Simulation summary

With DFT-PBE, we obtain for LuAlGa2O6 [Cm] a mixing enthalpy with respect to Cm LuGa3O6 and Cm LuAl3O6 of 8.311 meV/atom.